orthorhombic Hf1 In1 Ti2 (space group Pmmm) was studied in PET-MAD-S 1.6 (machine-learned potential), where its shear modulus (VRH average) equals 44.39 GPa, its VRH-averaged elastic modulus E equals 115.2 GPa, its VRH Poisson's ratio equals 0.297, its longitudinal wave speed c_L in a polycrystal equals 4.312 km/s, its transverse acoustic velocity v_T in polycrystalline form equals 2.315 km/s and its Debye temperature from elastic constants equals 285.9 K. triclinic Br5 Cl1 In1 Sr2 Tl1 (space group P1) was studied in r²SCAN, where its m_e* equals 1.06 mₑ. Li2SnS3 (space group Imm2) was studied in GGA-PBEsol, where its transverse acoustic velocity v_T in polycrystalline form equals 2.104 km/s and its Debye temperature from elastic constants equals 252.0 K. Within SevenNet-0 (machine-learned potential), Co3PtN (space group Pm-3m) (+2% biaxial strain in the (001) plane) is found to have a V/N of 10.7 Å³/atom.